{"formula": "Hf2TiSnSe8", "sg": "C2/m, #12", "xc": "HSE06+D3(BJ)", "remark": "doubtful: the cell and its end members may not have kept one structure", "mixing energy relative to HfSnSe4 and HfTiSe4 in the P-3m1 structure [meV/atom]": 28.14}